DFT results

α-gallium(III) nitride, P<sub>N</sub>–F<sub>i</sub> pair, charge 0, spin 1/2, about Cs symmetry, nucleus: Ga with 3 N at 1.92 to 1.95 Å, 1 F at 2.11 Å and 1 P at 2.35 Å, 2.35 Å from the atom with the most spin by HSE06 (remark: this charge is never the stable one; the isotropic part lacks core polarization) -> isotropic hf interaction constant a of ⁶⁹Ga 20.7 MHz, dipolar hyperfine coupling T(⁶⁹Ga) (A∥ = A<sub>iso</sub> + 2T) 21.5 MHz